DFT results

compound & space group & method & real part ε_1 of the complex permittivity for 633 nm light & optical dielectric constant (imaginary part, 633 nm) \\
\hline
ScZr3 & Pmm2, No. 25 & r²SCAN & 0.36 & 27 \\
AlC3Zr4 & P63/mmc, No. 194 & r²SCAN & 4.7 & 20 \\
ordered Ba0.5Ca0.5AgZn & P-3m1, No. 164 & r²SCAN & -11 & 12 \\
ordered Mg1.5Zn0.5Ag & P4/mmm, No. 123 & r²SCAN & -31 & 20 \\
Sn4Te3Se & Cmmm & r²SCAN+rVV10 & -15 & 54 \\
HfTa4Ir5 & P4/mmm & r²SCAN & 13 & 14 \\
DyIrSi & Pnma, No. 62 & r²SCAN & 6.1 & 13 \\
ScCuZn11 & C2/m & r²SCAN & -1.8 & 25 \\
CaGa2 & P63/mmc & r²SCAN & 7.7 & 53 \\
Hf2RuTc & Fm-3m, No. 225 & r²SCAN & 18 & 16 \\
NbPd2Al3 & P4/mmm & r²SCAN & -3.5 & 22 \\
Al2AuIr2NiTi2 & P-4m2, No. 115 & r²SCAN & 5.6 & 25 \\
IrAsO4 & I41md & r²SCAN & 6.2 & 4.0 \\
B2LaRh2 & I4/mmm, No. 139 & r²SCAN & 5.1 & 16 \\
Ti2NbAlB8 & P6/mmm & r²SCAN & 0.19 & 26 \\
In3Sr3Zn8 & Immm, No. 71 & r²SCAN & -17 & 22 \\